DFT results

Compound; Symmetry; Case; lab value; Functional; Remark; Calculated bandgap energy [eV]
Cd2Be4SOTe4; C2; -; -; AK13; -; 1.82
Au2In7Sn; P1; -; -; hybrid DFT (HSE06); -; 0.00
NaAgAu2Se2; C2/m; -; -; hybrid DFT (HSE06); -; 1.89
Cu4ZnAl; C2/m; -0.75% (100) biaxial strain; -; hybrid DFT (HSE06); -; 0.00
3R-WS2; R3m; under an applied pressure of 2 GPa; WS2 (3R, R3m) at ambient pressure: optical gap 2.07 eV; HSEsol; -; 1.38
Lu3ScB8; P6/mmm; +2% biaxial strain in the (11-20) plane; -; hybrid DFT (HSE06); -; 0.00
Mn2CoZn; P4mm; +0.75% biaxial strain in the (100) plane; -; DFT-PBEsol; doubtful; 0.00
AuAl3P4; P3m1; -; -; hybrid DFT (HSE06); -; 0.00